compound & case & theory & remark & result \\
\hline
antipolar orthorhombic (Pbca) Hf0.5Zr0.5O2 with Ge on 6.25% of the cation sites & clamped to the polar phase's (111) plane at 0% biaxial strain, in its own lowest orientation, one quasi-random Hf15Zr15Ge2O64 cell & HSE06 on r²SCAN+rVV10 geometries & not checked against measurements & computed band gap (counting any defect levels) 5.06 eV \\
wurtzite GaN with Sb on 16.7% of the cation sites & stress-free, one quasi-random Ga40Sb8N48 cell & DFT-PBEsol & the same calculation in HSE06 missed its lab check & computed band gap (counting any defect levels) 0.33 eV \\
zinc blende AlN with Zn on 8.33% of the cation sites and Ti on 8.33% of the cation sites & stress-free, one quasi-random Al40Zn4Ti4N48 cell & DFT (LDA) & the same calculation in HSE06 missed its lab check & computed band gap (counting any defect levels) 1.59 eV \\
Gd/Ga co-doped ZrO$_2$ (6.25/6.25 cat.%, antipolar o-phase, Pbca) with 3.12% of its O sites vacant for charge balance & unstressed, disorder represented by a single Zr$_{28}$Gd$_2$Ga$_2$O$_{62}$ quasirandom cell & DFT-PBEsol & not checked against measurements; 4f levels left out & computed band gap (counting any defect levels) 3.60 eV \\
indium and niobium co-doped ZrO$_2$, antipolar orthorhombic phase (Pbca), at 3.12% and 3.12% of cation sites, respectively & unstressed, disorder represented by a single Zr$_{30}$InNbO$_{64}$ quasirandom cell & r²SCAN+rVV10 & not checked against measurements & computed band gap (counting any defect levels) 3.64 eV \\
Pca2₁ Hf$_{0.5}$Zr$_{0.5}$O$_2$ with 6.25% Y on cation sites, compensated by vacancies on 1.56% of O sites & polar-phase (111) in-plane lattice, ε$_∥$ = +3%, this phase in its lowest-energy epitaxial orientation, single quasirandom Hf$_{15}$Zr$_{15}$Y$_2$O$_{63}$ supercell & HSE06 on r²SCAN+rVV10 geometries & not checked against measurements & computed band gap (counting any defect levels) 4.99 eV \\
rutile TiO2 with 2 Al for Ti and 1 O vacancy in 16 formula units & lowest arrangement found, (001) film at -1% biaxial strain, space group Fmm2 & HSE06 on r²SCAN+rVV10 geometries & not checked against measurements; the rutile cell can't hold a distortion that may lower it & computed band gap 3.53 eV \\
180° domain boundary on (31$\bar{4}$0) in wurtzite MgTe & IDB*-type boundary kinked every 3½ cells, advancing by displacement of its kinks, biaxially strained by +3% in the plane normal to the polar axis & HSE06 on r²SCAN+rVV10 geometries & not checked against measurements; small changes of the gap are unreliable & computed band gap (of a single domain, on the supercell's k-mesh) 2.95 eV; computed band gap (with the walls, on the supercell's k-mesh) 2.92 eV; valence band edge relative to a single domain's 0.04 eV; conduction band edge relative to a single domain's 0.01 eV \\
4-formula-unit SrTiO$_3$ perovskite supercell with 1 Ce substituted for Ti & P1 symmetry, relaxed to zero stress & DD-PBE0 on r²SCAN+rVV10 geometries & not checked against measurements & computed band gap 4.07 eV \\
8-formula-unit CaTiO$_3$ perovskite supercell with 4 Sn substituted for Ti & stress-free P1 structure, one SQS configuration & HSE06 on r²SCAN+rVV10 geometries & not checked against measurements & computed band gap 4.74 eV \\
layered hexagonal AlN (layers constrained to be planar) with 16.7% of the cations replaced by La atoms that fill adjacent basal planes one after another & relaxed lattice, Al$_{40}$La$_8$N$_{48}$ simulation cell & r²SCAN+rVV10 & the same calculation in HSE06 missed its lab check & computed band gap (counting any defect levels) 0.95 eV \\
rock-salt MgO supercell with 8 of its 16 Mg atoms replaced by Be & stress-free P1 structure, one SQS configuration & HSE06 on r²SCAN+rVV10 geometries & not checked against measurements; the rock-salt cell is probably only metastable & computed band gap 6.18 eV \\